DFT results

- Ni4PdPtFe2 (space group P4/mmm): EAM (force field) (remark: without LO-TO splitting) highest Γ-point phonon frequency 277 cm^-1
- Ti2CoIrGe2 (space group Pmc21): r2SCAN+rVV10 enthalpy of formation -0.69 eV/atom
- Ir6UGe6 (space group P6/mmm): r2SCAN meta-GGA (remark: not the ground state) enthalpy of formation -0.27 eV/atom
- YMg5 (space group C2/m): HSE06 hybrid DFT calculated electronic band gap 0.00 eV